Q: What does DFT (r2SCAN) give for Re2MnCuSi5 in Imm2, #44?
A: The mean atomic volume is 12.3 Å³/atom.

Q: What does DFT (r2SCAN) give for LiBa2GaP2Se in I-4m2, #119?
A: The heat of formation is -1.32 eV per atom.

Q: What does DFT (r2SCAN) give for Y2ZrBeB5 in P-6m2, #187?
A: The heat of formation is -0.58 eV per atom.

Q: What does DFT (r2SCAN) give for CuAl6Ge2 in P-62m?
A: The mean atomic volume is 16.3 Å³/atom.

Task: estimate the DFT (r2SCAN) result for MoCrB2 in Amm2.
Answer: net spin moment 0.00 μB/atom

Q: What does DFT (r2SCAN) give for LaCdScO4 in Pnma?
A: The net spin moment is 0.00 μB/atom.

Q: What does r2SCAN+rVV10 give for PbSe3 in P-421m, #113?
A: The net spin moment is 0.00 μB/atom.

Task: estimate the DFT (r2SCAN) result for ZrTi2B6 in P6/mmm.
Answer: mean atomic volume 9.2 Å³/atom

Task: estimate the r2SCAN, for the best-conducting or the mean polarisation result for Li3NiS8 in R-3 (remark: above a zero of ε1 at 1.11 eV that is too damped to count).
Answer: lowest plasmon energy for the most conductive or the average polarisation 20.74 eV

Q: What does r2SCAN+U give for Mg4NiO5 in P63/mmc, #194?
A: The calculated density is 4.22 g/cm3 and the ΔE vs. competing phases is 43 meV/atom.

Task: estimate the a photodiode's simulation (drift-diffusion, with HSE06's gap and AMSET on r2SCAN's bands) result for Ba6Y2Al4O15 in P2/c, #13.
Answer: photodetector bandwidth 1.57 GHz, bandwidth-efficiency product (BEP) 1.57 GHz, saturation photocurrent density 237.9 A/cm² and QE (λ = 193 nm) 100 %

Task: estimate the DFT (r2SCAN) result for Na6Cu3Ti2GeO12 in C2/m, #12 (remark: without LO-TO splitting).
Answer: highest Γ-point phonon frequency 644 cm⁻¹

Q: What does DFT (r2SCAN) give for NiW2S4F2 in P-3m1, #164?
A: The calculated smallest valence-to-conduction band separation at the same k-point is 1.05 eV.

Q: What does DFT (r2SCAN) give for D88 Zr5Si3?
A: The bulk modulus B is 133 GPa.

Task: estimate the full matrix elements in PBEsol, on HSE06's bands result for Al2SiO5 in Cmcm, #63 (carriers: holes).
Answer: hole mobility μh (full matrix elements) 14 cm²/Vs

Q: What does r2SCAN+rVV10 give for the (30-1) surface of TlHg2Cl5 in P21/m?
A: The E_surf is 0.25 J/m^2.